Calculated properties

RuAgCo2Al4 in I4/mmm by BLYP → density of electronic states g(E) within roughly 0.2 eV on either side of the Fermi level 0.419 states/eV per atom
In6Rh2Pt in P-3m1 by DFT (PBEsol) → density of electronic states g(E) within roughly 0.2 eV on either side of the Fermi level 0.502 states/eV per atom
PdNO2F6 in Cmmm by SCAN → density of electronic states g(E) within roughly 0.2 eV on either side of the Fermi level 0.504 states/eV per atom, degree of spin polarisation around E_F -93.58 %, largest atomic spin magnetic moment 0.364 μB
TiW2 in Fd-3m by DFT (PBEsol) → density of electronic states g(E) within roughly 0.2 eV on either side of the Fermi level 0.438 states/eV per atom